{"formula": "As1 B1 Ba3 O3", "sg": "P6_3/mmc, No. 194", "xc": "HSE06", "theoretical least direct gap [eV]": 2.47}
{"formula": "chalcopyrite MgSiAs2", "sg": "I-42d, No. 122", "xc": "r2SCAN+rVV10", "shear modulus [GPa]": 32, "Young's modulus [GPa]": 82}
{"formula": "antiperovskite Ni3InN", "xc": "phonons alone in r2SCAN, at 300 K", "mean free path of electrons at 300 K [nm]": 10.8, "phonon-limited resistivity at 300 K [μΩ cm]": 25.55}
{"formula": "Au1 Nb1", "sg": "Cmme, No. 67", "xc": "r2SCAN", "root-mean-square Fermi velocity [10⁵ m/s]": 6.32, "plasma frequency along a [eV]": 6.92, "plasma frequency along b [eV]": 6.34, "plasma frequency along c [eV]": 5.09}
{"formula": "ordered inverse spinel Mg2TiO4", "xc": "HSE06", "theoretical band gap [eV]": 5.23}
{"formula": "Ca1 O6 Pr1 Sb1 Sr1", "sg": "P-1, No. 2", "case": "(112) facet", "xc": "r2SCAN", "surface energy [J/m²]": 1.20}
{"formula": "spinel CdAl2O4", "xc": "r2SCAN", "lattice thermal conductivity along a at 300 K by the Boltzmann equation in r2SCAN [W/(m K)]": 11.28, "lattice thermal conductivity along b at 300 K by the Boltzmann equation in r2SCAN [W/(m K)]": 11.28, "lattice thermal conductivity along c at 300 K by the Boltzmann equation in r2SCAN [W/(m K)]": 11.28, "free path beyond which half of the heat is carried at 300 K by the Boltzmann equation in r2SCAN [nm]": 56.5, "mean lattice thermal conductivity with one isotope of each element at 300 K by the Boltzmann equation in r2SCAN [W/(m K)]": 11.44, "share of the heat-carrying phonons' scattering that is by four-phonon collisions at 300 K by the Boltzmann equation in r2SCAN [%]": 3.0}
{"formula": "Al4 O7 Sr1", "sg": "C2/c, No. 15", "case": "(111) facet", "xc": "r2SCAN+rVV10", "ionization potential [eV]": 5.78}
{"formula": "Al2 As1 Bi1", "sg": "I-42d, No. 122", "xc": "strained cells' levels (r2SCAN, without spin-orbit coupling)", "holes' deformation potential [eV]": 1.8}
{"formula": "PbSb2Te4", "sg": "R-3m", "xc": "vdW-DF-cx", "density [g/cm³]": 7.04, "energy above competing phases [meV/atom]": 6}
{"formula": "Hf3 N4 Zr1", "sg": "Pm-3m, No. 221", "xc": "r2SCAN", "phonon-limited resistivity at 300 K along the best direction in r2SCAN [μΩ cm]": 15.06, "ratio of the highest to the lowest resistivity by direction in r2SCAN": 1.00, "phonon-limited resistivity at 77 K by Ziman's formula in r2SCAN [μΩ cm]": 1.95, "rise of the phonon-limited resistivity with temperature at 300 K in r2SCAN [% per K]": 0.406, "Drude lifetime of the electrons at 300 K in r2SCAN [fs]": 3.9, "plasma energy in r2SCAN [eV]": 9.14}
{"formula": "Cu2 Na1 Nb1 S4", "sg": "Ama2, No. 40", "xc": "HSE06 with spin-orbit coupling", "spin splitting at the conduction edge in HSE06 [meV]": 0.000, "band gap with spin-orbit coupling in HSE06 [eV]": 2.70, "spin splitting at the valence edge in HSE06 [meV]": 0.000, "linear coefficient of the valence edge's spin splitting in HSE06 [eV Å]": 0.01, "excess of the least direct gap over the band gap with spin-orbit coupling in HSE06 [eV]": 0.02, "valley splitting of the valence edge in HSE06 [meV]": 0.000}
{"formula": "yavapaiite-type BaGe(PO4)2", "sg": "C2/m, No. 12", "xc": "HSE06", "energy of formation [eV per atom]": -2.46}
{"formula": "Al1 Nd3 S6", "sg": "Cmc2_1, No. 36", "xc": "HSE06+D3", "remark": "4f levels left out", "theoretical least direct gap [eV]": 2.91}
{"formula": "Cd1 In1 Sb1 Te1", "sg": "R3m, No. 160", "xc": "an independent-particle absorption spectrum (r2SCAN, shifted to HSE06's gap)", "theoretical height of the onset of absorption above the band gap [eV]": 0.08, "birefringence at 589 nm": 0.121, "refractive index at 589 nm": 3.56}
{"formula": "Bi1 Ho1 S3", "sg": "R3c, No. 161", "case": "(0001) facet", "xc": "r2SCAN", "surface energy [J/m²]": 0.50}
{"formula": "Ca1 Cu6 Ge2", "sg": "P4/mmm, No. 123", "xc": "r2SCAN with the coupling to phonons", "Sommerfeld coefficient γ in r2SCAN [mJ/(mol K²)]": 7.44}
{"formula": "Pd5 Sb1 Sc1", "sg": "P4/mmm, No. 123", "xc": "the Boltzmann equation for a metal (on r2SCAN's electron-phonon coupling, with PBEsol's spin-orbit correction)", "mean free path of electrons at 300 K in r2SCAN, with any correction for spin-orbit coupling [nm]": 24.2, "phonon-limited resistivity at 300 K [μΩ cm]": 16.49, "resistivity at 300 K of a square wire 8 nm wide in r2SCAN, with any correction for spin-orbit coupling [μΩ cm]": 42.2, "Drude lifetime of the electrons at 300 K in r2SCAN, with any correction for spin-orbit coupling [fs]": 30.7, "ratio of the highest to the lowest resistivity by direction in r2SCAN, with any correction for spin-orbit coupling": 1.60, "phonon-limited resistivity at 300 K along the best direction in r2SCAN, with any correction for spin-orbit coupling [μΩ cm]": 12.37}
{"formula": "Co2 Ge7 Lu3", "sg": "Cmmm, No. 65", "xc": "r2SCAN", "net moment [μB per atom]": 0.00}
{"formula": "As3 In4 S1", "sg": "I-42m, No. 121", "case": "(001) facet", "xc": "r2SCAN+rVV10", "surface energy [J/m²]": 0.55}
{"formula": "HgAs2", "sg": "P63/mmc", "case": "temperature: 600, bands: hse06, doping: 21", "xc": "Boltzmann transport with scattering in proportion to the density of states (r2SCAN's bands fitted to HSE06's, with spin-orbit coupling)", "Seebeck coefficient with 10²¹ electrons per cm³ at 600 K, with scattering in proportion to the density of states [μV/K]": -42, "Seebeck coefficient with 10²¹ holes per cm³ at 600 K, with scattering in proportion to the density of states [μV/K]": 22}
{"formula": "Ca2PbSi3O9", "sg": "P-1", "xc": "r2SCAN", "density [g/cm³]": 4.35, "energy above competing phases [meV/atom]": -4, "cohesive energy [eV/atom]": 6.08, "measured": "density 4.31 g/cm³ (margarosanite)"}
{"formula": "Rb2AgLuF6", "sg": "P21/c", "xc": "HSE06", "static permittivity": 9.8}
{"formula": "Ag2 Cd1 Ge1 S4", "sg": "Pna2_1, No. 33", "xc": "derived from AMSET without the carriers' screening of phonons (r2SCAN's bands fitted to HSE06's, with spin-orbit coupling), and from the phonons' Boltzmann equation (r2SCAN)", "peak figure of merit with electrons at 600 K for the lattice scaled from 300 K": 0.55}
{"formula": "Be2 Cd1 Hg1 S4", "sg": "I-42m, No. 121", "xc": "r2SCAN+rVV10 with independent particles and HSE06's gap", "spread of the onset of absorption between polarisations [eV]": 0.65, "electronic permittivity by independent particles": 5.83, "limiting solar efficiency of a film 500 nm thick [%]": 8.5, "absorption coefficient at 589 nm [per μm]": 0.00}
{"formula": "Mg2 O8 Ti3", "sg": "P31c, No. 159", "xc": "r2SCAN+rVV10", "bulk modulus [GPa]": 135}
{"formula": "Ti2SnC MAX phase", "case": "(10-10) facet", "xc": "r2SCAN", "work function [eV]": 3.94}
{"formula": "Ge2 Mg1 Tm2", "sg": "P4/mbm, No. 127", "xc": "r2SCAN, from the optical spectrum", "plasma energy of the free electrons [eV]": 2.85}
{"formula": "Co1 La2 Sr1", "sg": "R3m, No. 160", "xc": "r2SCAN", "remark": "the magnetic order is undecided", "largest atomic moment [μB]": 0.09, "magnetisation [T]": 0.03, "size of the spin polarisation at Fermi level [%]": 18}
{"formula": "hexagonal close-packed Ni", "case": "(20-21) facet", "xc": "r2SCAN", "surface energy [J/m²]": 2.24, "measured": "Ni (Fm-3m): mean surface energy 2.28 J/m² (solid-vapor surface)"}
{"formula": "SrGaSbO5", "sg": "P-1", "case": "temperature: 300", "xc": "Boltzmann equation in the hybrid HSE06", "mean lattice thermal conductivity at 300 K by the Boltzmann equation in HSE06 [W/(m K)]": 5.99, "lattice thermal conductivity in HSE06 at 300 K in the worst direction [W/(m K)]": 4.75, "ratio of the best direction's lattice thermal conductivity to the worst's at 300 K by the Boltzmann equation in HSE06": 1.76, "mean width of the phonons, as a share of their frequency, at 300 K by the Boltzmann equation in HSE06 [%]": 1.87, "share of the lattice thermal conductivity that is tunnelling between modes at 300 K by the Boltzmann equation in HSE06 [%]": 6.46}
{"formula": "Cl1 Co1 Se1", "sg": "C2/m, No. 12", "case": "gap: G0W0, wavelength: 193, thickness: 500", "xc": "r2SCAN+rVV10", "theoretical Kane energy of the transition across the least direct gap [eV]": 0.00}